DFT results

formula	symmetry	measured	functional	shear modulus [GPa]	Young's modulus [GPa]
Pr2PdSi3	P6/mmm	-	r2SCAN	66	163
claudetite II (As2O3)	-	As2O3 (amorphous): shear modulus 4.5 GPa, Young's modulus 11.9 GPa	r2SCAN+rVV10	14	34
V3GeN	Cmcm	-	r2SCAN	84	223
Zr6PdZn	Pm-3	-	r2SCAN	29	81
CuAsTe	Pnma	-	r2SCAN	23	61
LiAlTiO4	P4322	-	r2SCAN+U+rVV10	93	233
Sc3N2S	P-3m1	-	r2SCAN+rVV10	125	301
Ni3PtSi4	P21/m	-	r2SCAN	92	236
Cu8GeS6	Pmn21	-	r2SCAN	24	65
InSb2Te	P-3m1	-	LDA	17	43
Ca2Sc2Sn2O	I4/mmm	-	r2SCAN	43	106
Ni4AlSi3	R3	-	r2SCAN	76	202
Fe2P2O7	P-1	-	r2SCAN+U	51	133
Sn(SeO3)2	P21/c	-	r2SCAN	17	44
Y2CoIn8	P4/mmm	-	r2SCAN	36	91
Ba3CdGa	Cmcm	-	r2SCAN+rVV10	11	27